First-principles data

When the (010) surface of orthorhombic Ce₃B₂C₃ (Cmmm) is calculated with r2SCAN+rVV10, the surface energy is 1.2 J/m^2.
We ran r2SCAN meta-GGA on the (112) surface of PrAg2Ge2 (I4/mmm) and found that its surface energy is 1.0 J/m^2.
We ran r2SCAN+rVV10 on the (100) surface of orthorhombic BaSiH₂ (Pnma) and found that its surface energy is 0.7 J/m^2.
We ran r2SCAN meta-GGA on the (110) surface of cubic LaAuPb (F4̄3m) and found that its surface energy is 1.0 J/m^2.
We ran r2SCAN meta-GGA on the (102) surface of SrNiC2 (Amm2) (no spin) and found that its surface energy is 0.9 J/m^2.
We ran r2SCAN+rVV10 on the (101) surface of CsK2BN2 (I4/mmm) and found that its surface energy is 0.4 J/m^2.
We ran r2SCAN+rVV10 on the (411) surface of cubic Ba₃Ir₄Sn₄ (I4̄3m) and found that its surface energy is 1.2 J/m^2.
When the (100) surface of cubic NbN (Fm3̄m) is calculated with r2SCAN+rVV10, the surface energy is 1.6 J/m^2.
When the (021) surface of Li2BaLaGe3 (Cmcm) is calculated with DFT (PBE), the surface energy is 0.7 J/m^2.
We ran r2SCAN meta-GGA on the (130) surface of orthorhombic NiB (Cmcm) (NSP calculation) and found that its surface energy is 2.0 J/m^2.
When the (0001) surface of Ir3PtB (P-3m1) is calculated with r2SCAN meta-GGA, the surface energy is 1.8 J/m^2.
When the (001) surface of tetragonal Ca₂ZrHO₂ (P4/nmm) is calculated with r2SCAN+rVV10, the surface energy is 0.7 J/m^2.
We ran r2SCAN meta-GGA on the (100) surface of ZnAl8As9 (I-4m2) and found that its surface energy is 0.8 J/m^2.
We ran r2SCAN meta-GGA on the (211) surface of cubic Ir₂AlSi (Fm3̄m) (remark: perhaps lowered by a distortion) and found that its surface energy is 0.7 J/m^2.
When the (211) surface of PtO (P42/mmc) is calculated with r2SCAN+rVV10, the surface energy is 1.5 J/m^2.
When the (101) surface of tetragonal ThPd₂GeSi (I4mm) is calculated with r2SCAN+rVV10, the surface energy is 1.9 J/m^2.
We ran r2SCAN meta-GGA on the (102) surface of orthorhombic MoGe₂ (Pnma) and found that its surface energy is 1.6 J/m^2.
We ran r2SCAN+rVV10 on the (101̄) surface of monoclinic K₂Cd₂O₃ (P2₁/c) and found that its surface energy is 0.6 J/m^2.
When the (0001) surface of hexagonal Ta₂N (P3̄1m) is calculated with r2SCAN meta-GGA, the surface energy is 2.8 J/m^2.
We ran DFT (PBE) on the (210) surface of cubic ThOs (Pm3̄m) (remark: perhaps lowered by a distortion) and found that its surface energy is 1.0 J/m^2.
We ran r2SCAN+rVV10 on the (210) surface of orthorhombic Ba₂Ge (Pnma) and found that its surface energy is 0.7 J/m^2.
When the (0001) surface of hexagonal NaHf₄P₅ (P6₃/mmc) is calculated with r2SCAN meta-GGA, the surface energy is 0.7 J/m^2.
When the (110) surface of K2BiTaO6 (Fm-3m) is calculated with r2SCAN+rVV10 (remark: may be polar), the surface energy is 1.5 J/m^2.
We ran r2SCAN meta-GGA on the (010) surface of orthorhombic La₄NiN (Cmcm) (NSP calculation) and found that its surface energy is 0.6 J/m^2.
When the (0001) surface of LiTh2Te3 (P-3m1) is calculated with r2SCAN+rVV10, the surface energy is 0.3 J/m^2.
When the (100) surface of rutile RuO₂ is calculated with DFT (PBE), the surface energy is 1.4 J/m^2.
When the (100) surface of MgTa2O6 (P42/mnm) is calculated with r2SCAN meta-GGA, the surface energy is 1.3 J/m^2.
When the (211) surface of antiperovskite Rb3AuO (Pm-3m) is calculated with r2SCAN+rVV10, the surface energy is 0.3 J/m^2.
We ran r2SCAN meta-GGA on the (10-11) surface of RaPtSi (P-6m2) and found that its surface energy is 0.6 J/m^2.
When the (001) surface of orthorhombic HfP₂ (Pnma) is calculated with r2SCAN meta-GGA, the surface energy is 1.4 J/m^2.
We ran r2SCAN+rVV10 on the (111) surface of cubic La₂P (Fm3̄m) and found that its surface energy is 1.0 J/m^2.
When the (100) surface of cubic LiO (Fm3̄m) is calculated with DFT (PBE), the surface energy is 0.4 J/m^2.